Calculated properties

Q: What does TM give for a cadmium substitutional on indium in InAg₅ in #155 (1/4 substitution) (remark: doubtful: it includes the strain energy of another functional's geometry)?
A: The substitutional energy is 0.1 eV.